Calculated properties

a rearranged form of amorphous InGaZnO4 with OH, after replacing 5.2 OH per nm² by Cl, 1.16 nm² cell / r²SCAN+rVV10 (remark: a rebuilt layer, which a real surface needn't reach; one patch of a glass that a learned potential made) / surface-modification-induced change in vacuum level relative to the electrostatic potential at the slab center: 1.04 eV
W (Im-3m, no. 229), substitutional Ta impurity (Ta_W) / LAK + defect scattering theory (remark: spin-orbit coupling would change it) / residual resistivity increase per at.% of defects, dilute limit: 0.634 μΩ cm per at.%
AlCl3/m-HfO2(-111), hydroxylated (terminal OH: 2.3 nm⁻², bridging OH: 2.3 nm⁻², H2O: 2.3 nm⁻²), non-dissociative adsorption, θ = 0.76 nm⁻² / r²SCAN+rVV10 (remark: not checked against measurements; a bond of the surface opens) / adsorption energy with respect to 1/2 Al2Cl6(g): -2.29 eV
adsorbed AlHF on Al/Ni-terminated NiAl(110) / r²SCAN+rVV10//rev-vdW-DF2 (remark: the same calculation in rev-vdW-DF2 missed its lab check) / E_form (ref. Al(s), HF(g)): -2.50 eV
amorphous InGaO_x (In/Ga = 1/5), O atom (bonded to 3 Ga; 3.86 Å from the defect) at an O vacancy holding one H (charge +1; as H on metal; the missing O was bonded to 3 Ga; nearest metals Ga at 1.8 Å, Ga at 2.2 Å, Ga at 2.3 Å, Ga at 2.8 Å and Ga at 3.4 Å) / r²SCAN (remark: such values missed their lab check; a learned potential made the glass) / ¹⁷O quadrupolar coupling constant C_Q: 3.58 MHz / asymmetry η_Q of the quadrupole coupling tensor: 0.54
the second transition state in the aqueous cleavage of the Si-O bond of Si(OH)F2-OSiH3 (a cluster model of SiO2) by acetic acid, 3 further explicit waters, etchant at 1 mol/L, associative path; at this point: Si-O breaks and 2 H transfers / B3LYP-D4/C-PCM / length of the Si–O bond to the leaving group: 2.316 Å / magnitude of the imaginary wavenumber: 112 cm^-1
formation of HI* and OH* from H2O* and I* on Al-terminated γ-TiAl(110) / optB88-vdW//rev-vdW-DF2 (remark: not checked against measurements) / surface reaction energy ΔE, each adsorbate in its own cell: 0.39 eV
elementary step SiF* + H* → HF* + Si* on CoSi(100) with mixed Co/Si termination / RPBE//rev-vdW-DF2 / barrier height from the separately adsorbed reactants: 1.54 eV
bare RuAl(110), surface Ru atom (bonded to 6 Al and 4 Ru, and to O of the adsorbate; level with the adsorbate-free surface's top heavy atom; one of 4 alike) beside reacted H2O2 (split into 2 × OH (on Al and Ru)), coverage 1.00 per nm² / r²SCAN ΔSCF on r²SCAN+rVV10 geometries (remark: its lab check passed, but had no case like this; other products may be lower) / XPS chemical shift of Ru 3d5/2 from the substrate component: -0.01 eV / initial-state component of the Ru 3d5/2 binding energy shift with respect to the substrate line: 0.11 eV / final-state contribution to the Ru 3d5/2 core-level shift relative to the substrate peak: -0.12 eV
Hf2S (P63/mmc), r2SCAN structure / HSE06 / mean Fermi velocity v_F: 5.51 ×10⁵ m/s
atomic Cu adsorbed on Al-terminated θ-CuAl2(001) precovered with 2.7 Al per nm², supercell area of 1.46 nm² / r²SCAN+rVV10//rev-vdW-DF2 (remark: the same calculation in rev-vdW-DF2 missed its lab check on clean surfaces) / ΔE_f (reference: Cu(s)): -0.23 eV
amorphous SiO2 with 4.1 OH per nm², reaction O-H* + Hf(NMe2)4 → O-Hf(NMe2)3* + HNMe2 (Hf(NMe2)4 = tetrakis(dimethylamido)hafnium) at a full inhibitor layer of trimethoxy(propyl)silane (bound by Si(nPr)(OMe)3 + H* → SiC5H13O2* + CH4O; 2.8 per nm²), less one molecule per cell,, 1.45 nm² cell, gas at 10 Pa / transition-state theory on ωB97M-V//r²SCAN+rVV10 (remark: not checked against measurements; one patch of a glass that a learned potential made; the slab has a lower form; with estimated vibrations) / Arrhenius activation energy referenced to the adsorbed state at 250 °C: 0.09 eV / decadic logarithm of the rate coefficient in s⁻¹ for reaction out of the adsorbed state at 250 °C: 10.1 / log10 of the back-reaction rate constant in s⁻¹ at 250 °C: 0.2 / Arrhenius activation energy for desorption of the gaseous product at 250 °C: 0.79 eV / log10 of the first-order rate constant for desorption of the gaseous product in s⁻¹ at 250 °C: 8.2 / log10 of the reaction probability at 250 °C: -0.8
gas-phase dissociative electron attachment e⁻ + EtCpH → C5H5 (SMILES [C]1=CC=CC1) + C2H5⁻, parent molecule: 1-ethylcyclopentadiene / PBE0-D3(BJ)//ωB97X-D3(BJ) (remark: not checked against measurements) / thermochemical threshold E_th(0 K): 4.82 eV
gaseous MoO2HCl, name: chlorohydridodioxomolybdenum / ωB97X-D3(BJ) / Hirshfeld charge of the molybdenum atom: 0.86 e / charge on each oxygen atom by Hirshfeld partitioning: -0.31 e / Hirshfeld charge of the hydrogen atom: -0.09 e / Hirshfeld charge of the chlorine atom: -0.16 e
gas-phase reaction GaCl2(NEtMe) → GaCl2(NHMe) + C2H4 / PBE0-D3(BJ) / absolute wavenumber of the transition state's imaginary normal mode: 877 cm^-1 / C-H distance of the breaking bond at the TS: 1.769 Å / N-C distance of the breaking bond at the TS: 1.546 Å / d(N-H) of the forming bond in the transition state: 1.127 Å
H2PO4⁻-induced splitting of the Ti–N bond in the oxidized titanium nitride surface model Ti(OH)3-NHTi(OH)3 under aqueous conditions, 3 added explicit waters, c(etchant) = 1 mol/L, via initial addition of the new group to the metal / ωB97M-V/SMD//B3LYP-D4 (remark: this method missed its lab check; the metal has fewer neighbors than in many solids, so may react far more easily than its film; the metal may hold too few waters; ωB97M-V's barriers on metals are below measured ones; forms with a further bridge, which can be much lower, were left out) / gas-phase electronic energy component of the Gibbs free energy of activation at 25 °C: 87.1 kJ mol⁻¹ / solvation contribution to the Gibbs free energy of activation (implicit solvent, 25 °C): -35.8 kJ mol⁻¹ / zero-point vibrational energy (ZPVE) contribution to the Gibbs energy of activation at 25 °C: -14.5 kJ mol⁻¹ / thermal enthalpy contribution to the Gibbs free energy of activation at 25 °C: 1.2 kJ mol⁻¹ / −TΔS contribution to ΔG‡ at 25 °C: -4.2 kJ mol⁻¹
Al(N(CH3)2)3* + TaBr5* → Al(N(CH3)2)3Br* + TaBr4* on the Al-terminated Al3Ta(110) surface / RPBE//rev-vdW-DF2 / barrier height from the separately adsorbed reactants: 1.19 eV
wurtzite AlN co-doped with Ca (4.17% of cation sites) and Ti (4.17% of cation sites), no applied stress, one SQS realization with cell contents Al44Ca2Ti2N48, uniformly poled (one domain) / PBEsol (remark: not checked against measurements) / piezoelectric stress constant e33: 1.70 C/m² / piezoelectric stress constant e31: -0.62 C/m² / piezoelectric stress constant e15: -0.33 C/m² / e31,f: -1.25 C/m²
CCHCHC(CH)CHC* + O* → CCHCHC(C)CHC* + OH* on Ru(0001) / RPBE//rev-vdW-DF2 (remark: not checked against measurements) / surface reaction energy ΔE, each adsorbate in its own cell: 0.48 eV
atomic H adsorbed on Mo(110) precovered with 1.7 (Cp) per nm², 1.75 nm² cell / rev-vdW-DF2 / net adsorbate charge (Bader partitioning of the electron density): -0.47 e / work function shift upon adsorption: 0.04 eV / highest harmonic vibrational frequency of the adsorbate: 1150 cm^-1
ordered Ge0.25Si0.75 (P-4m2, no. 115), Ge-site I (I_Ge), ordered alloy / HSE06 (remark: a charge may not be stable; this method missed its lab check) / (2+/1+) double donor level above the valence band: 0.28 eV / (2+/1+) double donor level below the conduction band: 0.64 eV
adlayer of MoCp on Mo/N-terminated β-Mo2N(001), supercell area of 1.62 nm² / rev-vdW-DF2 (remark: not checked against measurements) / E_f per adsorbate at 0.6 nm⁻² (average, referenced to Mo(s), CH4(g) and H2(g)): 5.11 eV / E_f per adsorbate at 1.9 nm⁻² (average, referenced to Mo(s), CH4(g) and H2(g)): 4.74 eV / E_f per adsorbate at 3.1 nm⁻² (average, referenced to Mo(s), CH4(g) and H2(g)): 4.80 eV / E_f per adsorbate at 3.7 nm⁻² (average, referenced to Mo(s), CH4(g) and H2(g)): 4.88 eV / E_f per adsorbate at 4.3 nm⁻² (average, referenced to Mo(s), CH4(g) and H2(g)): 5.15 eV / E_f per adsorbate at 4.9 nm⁻² (average, referenced to Mo(s), CH4(g) and H2(g)): 5.50 eV
a-ZrO2, reaction Zr-O + H2O → Zr-OH + H-O of one molecule with one Zr-O bond, average of 3 typical bonds / rev-vdW-DF2 on r²SCAN+rVV10 geometries (remark: the same calculation in r2SCAN+rVV10 missed its lab check on reaction energies; a learned potential made the glass; the search is unsure in glasses with a metal; at some sites the attacked bond doesn't fully break) / net reaction energy E_rxn (reference: molecule in vacuum and empty glass matrix, negative values favorable): 0.33 eV
HfZrO4 (Pc), C on O's site next to C on O's site, polar orthorhombic phase, Hf and Zr in alternate (001) planes, charge -2, at a 4-fold site of O and a 3-fold site of O, C1 symmetry, local vibrational mode: the highest of 2, mainly a stretch of C-C / r²SCAN (remark: its lab check passed, but had no case like this) / ν_harm: 1001 cm^-1 / ω_harm (both defect ¹²C → ¹³C): 962 cm^-1